* gaseous C3H6, name: propene: ωB97X-D3(BJ) total Hirshfeld charge of the CH2 moiety -0.02 e, total Hirshfeld charge of the CH moiety -0.02 e, total Hirshfeld charge of the CH3 moiety 0.04 e
* gaseous CH2NHMe⁺, singlet, cation of: methylaminomethyl radical: ωB97X-D3(BJ) total Hirshfeld charge of the CH2 moiety 0.46 e, total Hirshfeld charge of the NH moiety 0.24 e, total Hirshfeld charge of the CH3 moiety 0.31 e
* gaseous CF2=CFCH=CH2⁺, doublet, cation of: 1,1,2-trifluoro-1,3-butadiene: ωB97X-D3(BJ) total Hirshfeld charge of the CH2 moiety 0.32 e, total Hirshfeld charge of the CH moiety 0.10 e, lowest partial atomic charge (Hirshfeld) of any carbon not bound to hydrogen 0.12 e, most positive Hirshfeld partial charge on any carbon atom not bound to hydrogen 0.30 e, lowest net atomic charge on F from Hirshfeld population analysis 0.03 e, most positive fluorine Hirshfeld atomic charge 0.07 e
* gaseous CH2NHMe, name: methylaminomethyl radical: ωB97X-D3(BJ) total Hirshfeld charge of the CH2 moiety -0.06 e, total Hirshfeld charge of the NH moiety -0.03 e, total Hirshfeld charge of the CH3 moiety 0.08 e, Hirshfeld N_α − N_β for the CH2 group 0.71, Hirshfeld N_α − N_β for the NH group 0.24, Hirshfeld N_α − N_β for the CH3 group 0.05
* gaseous CH2SiH3, name: silylmethyl radical: ωB97X-D3(BJ) total Hirshfeld charge of the CH2 moiety -0.08 e, total Hirshfeld charge of the SiH3 moiety 0.08 e, Hirshfeld N_α − N_β for the CH2 group 0.85, Hirshfeld N_α − N_β for the SiH3 group 0.15
* gaseous CH2SH, name: sulfanylmethyl radical: ωB97X-D3(BJ) total Hirshfeld charge of the CH2 moiety -0.06 e, total Hirshfeld charge of the SH moiety 0.06 e, Hirshfeld N_α − N_β for the CH2 group 0.73, Hirshfeld N_α − N_β for the SH group 0.27
* gaseous CHF2CH2, name: 2,2-difluoroethyl radical: ωB97X-D3(BJ) total Hirshfeld charge of the CH2 moiety 0.05 e, total Hirshfeld charge of the CH moiety 0.16 e, lowest net atomic charge on F from Hirshfeld population analysis -0.11 e, most positive fluorine Hirshfeld atomic charge -0.10 e, Hirshfeld N_α − N_β for the CH2 group 0.85, Hirshfeld N_α − N_β for the CH group 0.08
* gaseous C2H3F⁺, doublet, cation of: fluoroethylene: ωB97X-D3(BJ) total Hirshfeld charge of the CH2 moiety 0.46 e, total Hirshfeld charge of the CH moiety 0.44 e, F Hirshfeld charge 0.10 e, Hirshfeld N_α − N_β for the CH2 group 0.56, Hirshfeld N_α − N_β for the CH group 0.32, Hirshfeld spin population on the F atom 0.13